Calculated properties

SnSi5 in Imm2, (010)-oriented surface, 11.9 Å layer with hydrogen surface passivation / r²SCAN / conduction band minimum below the vacuum level 3.58 eV
ScGaO3 in Pnma / PBE / unit cell dimension a 5.381 Å / lattice parameter b 7.644 Å / c lattice constant 5.066 Å / density 5.185 g/cm³ / mean nearest-neighbor separation 2.006 Å / shortest interatomic distance 1.966 Å
Sn3Si4Ge7 in R3m / GFN1-xTB (tight binding) / modulus of rigidity (Hill average) 28.54 GPa / Young's modulus (Voigt–Reuss–Hill average) 75.03 GPa / C11 108.1 GPa / C12 47.62 GPa / C13 43.27 GPa / C33 122.3 GPa
TiAl in P-6m2, (11-20)-oriented surface, 10.1-Å-thick slab / PBE / work function 3.45 eV